Computed values

At the RPBE//rev-vdW-DF2 level, the Rh deposition reaction RhH(PF3)4 (g) + 1/3 CH3CH2I (g) → Rh (s) + 4 PF3 (g) + 1/6 I2 (g) + 2/3 CH4 (g) (remark: this method missed its lab check, putting depositions too far uphill) shows an electronic reaction energy ΔE_r of 1.07 eV, a Gibbs free energy of reaction at 200 °C and 1 bar partial pressure of each gas of -1.69 eV, a Gibbs free energy of reaction at 300 °C and 1 bar partial pressure of each gas of -2.22 eV and a Gibbs free energy of reaction at 400 °C and 1 bar partial pressure of each gas of -2.73 eV.
At the r²SCAN+rVV10//rev-vdW-DF2 level, the reaction Ru(tmm)(CO)3(g) + CH3OH(g) → Ru(s) + CH3C(CH2)CH3(g) + HCHO(g) + 3 CO(g) (tmm: trimethylenemethane) (remark: this method missed its lab check, putting depositions too far uphill) shows an electronic reaction energy ΔE_r of 2.70 eV, a Gibbs free energy of reaction at 200 °C and 1 bar partial pressure of each gas of 0.29 eV, a Gibbs free energy of reaction at 300 °C and 1 bar partial pressure of each gas of -0.16 eV and a Gibbs free energy of reaction at 400 °C and 1 bar partial pressure of each gas of -0.61 eV.
At the rev-vdW-DF2 level, the reaction Ir(acac)3(g) + 3/2 SiH4(g) → Ir(s) + 3/2 SiH3OC(CH3)(CHC(CH3)(O))(g) + 3/2 Hacac(g) (Hacac: acetylacetone (enol), acac: acetylacetonate) (remark: this method missed its lab check, putting depositions too far uphill) shows an electronic reaction energy ΔE_r of -1.61 eV, a Gibbs free energy of reaction at 200 °C and 1 bar partial pressure of each gas of -2.31 eV, a Gibbs free energy of reaction at 300 °C and 1 bar partial pressure of each gas of -2.47 eV and a Gibbs free energy of reaction at 400 °C and 1 bar partial pressure of each gas of -2.62 eV.
At the r²SCAN+rVV10//rev-vdW-DF2 level, the net ALD reaction MoF5(g) + 5/4 CH3OH(g) → Mo(s) + 5 HF(g) + 5/4 CO(g) (remark: this method missed its lab check, putting depositions too far uphill) shows an electronic reaction energy ΔE_r of 3.09 eV, a Gibbs free energy of reaction at 200 °C and 1 bar partial pressure of each gas of 0.43 eV, a Gibbs free energy of reaction at 300 °C and 1 bar partial pressure of each gas of -0.08 eV and a Gibbs free energy of reaction at 400 °C and 1 bar partial pressure of each gas of -0.59 eV.